Calculated properties

[r2SCAN] Sr₂Sb₂O₂S₃ [C2/m]: shear modulus of elasticity = 24.2 GPa, elastic modulus = 62.2 GPa, Poisson's ratio ν = 0.29, ρ_calc = 4.58 g/cm3, K = 46.6 GPa, AU = 0.88
[r2SCAN+rVV10] Ba2LaGaS5 [Cmc21]: shear modulus of elasticity = 22.2 GPa, elastic modulus = 57.1 GPa, Poisson's ratio ν = 0.29, ρ_calc = 4.36 g/cm3, K = 43.6 GPa, AU = 0.80
[r2SCAN] RuGe [Pm-3m]: shear modulus of elasticity = 80.1 GPa, elastic modulus = 216 GPa, Poisson's ratio ν = 0.35, ρ_calc = 10.6 g/cm3, K = 234 GPa, AU = 1.6
[r2SCAN] Sr₂Pd₄InGa₃ [P4̄m2]: shear modulus of elasticity = 20.2 GPa, elastic modulus = 56.0 GPa, Poisson's ratio ν = 0.39, ρ_calc = 7.40 g/cm3, K = 83.9 GPa, AU = 0.90
[r2SCAN] CrNi₁₅Zn₄ [P4/mmm]: shear modulus of elasticity = 86.9 GPa, elastic modulus = 227 GPa, Poisson's ratio ν = 0.30, ρ_calc = 9.02 g/cm3, K = 194 GPa, AU = 1.3
[r2SCAN] La3Pt4Ga2 [C2/m]: shear modulus of elasticity = 15.4 GPa, elastic modulus = 43.8 GPa, Poisson's ratio ν = 0.42, ρ_calc = 11.1 g/cm3, K = 86.0 GPa, AU = 2.1
[r2SCAN+rVV10] As8Te9 [R-3m]: shear modulus of elasticity = 23.6 GPa, elastic modulus = 58.7 GPa, Poisson's ratio ν = 0.25, ρ_calc = 6.28 g/cm3, K = 33.9 GPa, AU = 1.9
[r2SCAN+U] Ni₂V₃W(PO₄)₆ [P1]: shear modulus of elasticity = 52.9 GPa, elastic modulus = 142 GPa, Poisson's ratio ν = 0.34, ρ_calc = 3.90 g/cm3, K = 144 GPa, AU = 0.43
[r2SCAN+rVV10] PtTe₅ [P2/m]: shear modulus of elasticity = 25.5 GPa, elastic modulus = 63.8 GPa, Poisson's ratio ν = 0.25, ρ_calc = 7.91 g/cm3, K = 38.2 GPa, AU = 1.6
[r2SCAN] HoCd₃ [Cmcm]: shear modulus of elasticity = 27.9 GPa, elastic modulus = 73.2 GPa, Poisson's ratio ν = 0.31, ρ_calc = 9.09 g/cm3, K = 64.4 GPa, AU = 1.3
[r2SCAN] Rh₆In₂C [Fm3̄m]: shear modulus of elasticity = 87.2 GPa, elastic modulus = 231 GPa, Poisson's ratio ν = 0.33, ρ_calc = 11.2 g/cm3, K = 224 GPa, AU = 0.61
[r2SCAN] BaGa₂Ge₂O₈ [P2₁/c]: shear modulus of elasticity = 26.7 GPa, elastic modulus = 70.4 GPa, Poisson's ratio ν = 0.32, ρ_calc = 4.45 g/cm3, K = 62.4 GPa, AU = 0.77